Task: estimate the HISS result for S on N's site with added H near the interface of Si3N4 on the polar faces of GaN (Ga-face GaN(0001)/Si₃N₄, interface no. 1, 3.9 Å on the GaN side) (remark: one site in one model; shallow levels aren't counted).
Answer: most stable defect charge state with the Fermi energy at the valence-band maximum of GaN 2 e and favored charge state under n-type-limit conditions, EF = EC of GaN 0.00 e

Q: What does hybrid DFT (HSE06) give for V_O + S near the Al₂O₃/GaN(0001) interface (Al₂O₃/GaN interface #1 (Ga-polar, (0001)), 0.8 Å on the amorphous Al₂O₃ side) (remark: one site in one model; shallow levels aren't counted; includes a wider rearrangement of the stack)?
A: The most stable defect charge state with the Fermi energy at the valence-band maximum of GaN is 2 e and the favored charge state under n-type-limit conditions, EF = EC of GaN is 0.00 e.

Task: estimate the DFT (r2SCAN) result for C_N near the pseudomorphic Al₀.₂₅Ga₀.₇₅N/GaN(0001) heterointerface (Ga-face GaN(0001)/Al₀.₂₅Ga₀.₇₅N, interface no. 1, 4.2 Å on the GaN side) (remark: one site in one model; shallow levels aren't counted).
Answer: most stable defect charge state with the Fermi energy at the valence-band maximum of GaN 0.00 e and favored charge state under n-type-limit conditions, EF = EC of GaN -1 e

Q: What does DFT (r2SCAN) give for an N vacancy with added H near the interface of Al2SiO5 on GaN(0001) (1.5 Å into the GaN from interface 1, the Ga face, (0001), of GaN against Al2SiO5) (remark: one site in one model; shallow levels aren't counted; the passivant doesn't stay bonded at the defect; includes a wider rearrangement of the stack; its depth differs with its charge)?
A: The most stable defect charge state with the Fermi energy at the valence-band maximum of GaN is 4 e and the favored charge state under n-type-limit conditions, EF = EC of GaN is 0.00 e.